First-principles data

Calculations on Cu6AgCa7O12Cl4 (#38) with r²SCAN+rVV10 yield a net magnetization of 0.00 μB/atom.
Calculations on VRe2 (I4/mmm) with DFT-r2SCAN yield a net magnetization of 0.00 μB/atom.
Calculations on InHf12MgGe4C6 (#174) with DFT-r2SCAN yield a net magnetization of 0.00 μB/atom.
With DFT-r2SCAN, we obtain for In2YO2 (#166) a net magnetization of 0.00 μB/atom.
With HSE06+D3, we obtain for Hg2BF7 (#12) a net magnetization of 0.00 μB/atom.
Calculations on AlYBa2O5 (#11) with DFT-r2SCAN yield a net magnetization of 0.00 μB/atom.
With DFT-r2SCAN, we obtain for AlGaZnNi3 (#38) a net magnetization of 0.00 μB/atom.
With r²SCAN+U+rVV10, we obtain for TlVO3 (P21/m) a net magnetization of 0.00 μB/atom.
Calculations on Ta2Rb3As4O12I (#14) with DFT-r2SCAN yield a net magnetization of 0.00 μB/atom.
With r²SCAN+rVV10, we obtain for Cu3Y7Te12 (#1) a net magnetization of 0.00 μB/atom.
With DFT-r2SCAN, we obtain for Cu4SrBaTe4 (#11) a net magnetization of 0.00 μB/atom.
With DFT-r2SCAN, we obtain for Al3Au2Pd3Ni (#107) a net magnetization of 0.00 μB/atom.
With DFT-r2SCAN, we obtain for Zr5C3S2 (#166) a net magnetization of 0.00 μB/atom.
With DFT-r2SCAN, we obtain for K4(O2)3 (potassium sesquioxide) (#5) (remark: the magnetic order is undecided) a net magnetization of 0.00 μB/atom.
With DFT-r2SCAN, we obtain for MnB4 (manganese tetraboride) (#58) a net magnetization of 0.00 μB/atom.
With DFT-r2SCAN, we obtain for NiSmGe (#62) (remark: 4f moments left out) a net magnetization of 0.00 μB/atom.
Calculations on GaTeI (#14) with DFT-r2SCAN yield a net magnetization of 0.00 μB/atom.
With r²SCAN+rVV10, we obtain for Hf3SiS8 (#12) a net magnetization of 0.00 μB/atom.
Calculations on EuW18S35 (P3m1) with r²SCAN+rVV10 yield a net magnetization of 0.00 μB/atom.
Calculations on VMn (Pm-3m) with DFT-r2SCAN yield a net magnetization of 0.10 μB/atom.
Calculations on CaTi2Ta4N10 (Amm2) with DFT-r2SCAN yield a net magnetization of 0.00 μB/atom.
With DFT-r2SCAN, we obtain for Sc4CsS6 (#12) a net magnetization of 0.00 μB/atom.
With DFT-r2SCAN, we obtain for InZn3Co12N3 (#160) a net magnetization of 0.82 μB/atom.
With BEEF-vdW, we obtain for Ni15Ti4Hf (#83) a net magnetization of 0.00 μB/atom.